the lanthanum gold silicide LaAuSi (I-4m2, #119) was studied in r²SCAN, where its electronic density of states near the Fermi level (within about 0.2 eV) equals 0.581 states/eV per atom, its ħω_p (directional average) equals 2.703 eV, its free-carrier plasma energy in the ab plane equals 3.042 eV, its Drude ħω_p (c-axis component) equals 1.846 eV, its orientation-averaged ρλ product equals 25.32 10⁻¹⁶ Ω m² and its in-plane ρλ product equals 20.29 10⁻¹⁶ Ω m². Within HSE06, the palladium ruthenium silicide Pd3RuSi8 (Pm-3m, #221) (remark: doubtful) is found to have an electronic density of states near the Fermi level (within about 0.4 eV) of 0.179 states/eV per atom. HfZn7 intermetallic (Fm-3m, #225) was studied in LDA, where its electronic density of states near the Fermi level (within about 0.2 eV) equals 0.619 states/eV per atom. Li2InAlSe2S2 (C2, #5) was studied in r2SCAN+D3(BJ), where its mean atomic volume equals 22.4 Å³/atom. Within PBEsol, Re9C2N (P-62m) is found to have a mean atomic volume of 12.2 Å³/atom. Hf2PtSe3STe2 (Cm) (+3% biaxial strain in the (001) plane, other dimensions held) was studied in r2SCAN+D3(BJ), where its average nearest-neighbor distance ⟨dNN⟩ equals 2.599 Å, its minimum first-shell coordination distance d_min of Te equals 2.688 Å and its maximum first-shell Te–neighbour separation r_max equals 2.951 Å. TiPdAl (P-62m) was studied in LDA, where its mean atomic volume equals 14.8 Å³/atom. Cd3Be3Se5Te (P3m1, #156) was studied in PBEsol, where its average electron effective mass equals 0.14 m₀. Within rVV10, the zirconium platinum selenide ZrPt2Se6 (P-3m1, #164) is found to have a mean atomic volume of 23.3 Å³/atom. Within PBEsol, MoCuAl2 intermetallic (P4/mmm, #123) is found to have a mean atomic volume of 13.8 Å³/atom. Rb3BAs2 (C2/c, #15) (pressurized to 4.5 GPa) was studied in HSE06, where its calculated smallest valence-to-conduction band gap at the same k-point equals 2.428 eV. Fe3Pd2 intermetallic (I4/mmm, #139) was studied in r²SCAN, where its net magnetic moment μ equals 1.86 μB/atom. the sodium indium rhodium chloride Na2InRhCl6 (R3, #146) was studied in PBEsol, where its average electron effective mass equals 0.77 m₀. Within PET-OMAD-S (machine-learned potential), the tantalum zinc germanide TaZnGe2 (P4/mmm, #123) is found to have a mean atomic volume of 16.1 Å³/atom. Within GW (G0W0 from r2SCAN), Mg4Te3Se (P63mc, #186) is found to have a calculated band gap Eg of 3.81 eV. Ga3In2As4Sb (Imm2, #44) was studied in r²SCAN (remark: without LO-TO splitting), where its maximum zone-center phonon frequency (no LO-TO splitting) equals 255 cm^-1. CaTi2Ir2 intermetallic (I4/mmm, #139) (pressurized to 5 GPa) was studied in rMS-RPBEl, where its mean atomic volume equals 18.8 Å³/atom. Within r²SCAN, the rubidium actinium bismuth sulfide Rb2AcBiS4 (P2/m, #10) is found to have a lattice constant a of 7.447 Å, a cell parameter along the b axis of 4.320 Å, a lattice parameter c of 8.096 Å, a theoretical density of 4.926 g/cm3, an average nearest-neighbor distance ⟨dNN⟩ of 3.022 Å and an angle β between the conventional lattice vectors a and c of 107.9 deg. Within r²SCAN, LuSbO3 (R3m, #160) is found to have a theoretical density of 6.829 g/cm3, an average nearest-neighbor distance ⟨dNN⟩ of 2.020 Å, a lattice constant a of 6.099 Å, a lattice parameter c of 7.807 Å and a mean Sb–neighbor distance (6 nearest neighbors) of 2.611 Å. YZrFeAl3 intermetallic (R3m, #160) was studied in PBEsol+SOC, where its electronic density of states near the Fermi level (within about 0.2 eV) equals 1.005 states/eV per atom, its maximum site-projected spin moment equals 2.051 μB and its maximum magnitude of the site-projected orbital moment equals 0.079 μB. NiCu3 intermetallic (Cmmm, #65) was studied in PBEsol, where its electronic density of states near the Fermi level (within about 0.2 eV) equals 0.545 states/eV per atom, its average Fermi velocity equals 4.573 10⁵ m/s, its ħω_p (directional average) equals 6.004 eV and its orientation-averaged ρλ product equals 7.929 10⁻¹⁶ Ω m². V6CoPd (Pm-3) was studied in SevenNet-0 (machine-learned potential), where its B0 equals 194 GPa. the barium titanium tantalum oxide Ba2TiTaO6 (P4/mmm, #123) (in the Ba2AlTaO6 lattice) was studied in SCAN, where its electronic density of states near the Fermi level (within about 0.2 eV) equals 0.211 states/eV per atom. Hf3SSe2Te3 (P3m1, #156) ((0001) plane strained biaxially by -4.5%) was studied in rVV10 (remark: without LO-TO splitting), where its maximum zone-center phonon frequency (no LO-TO splitting) equals 300 cm^-1.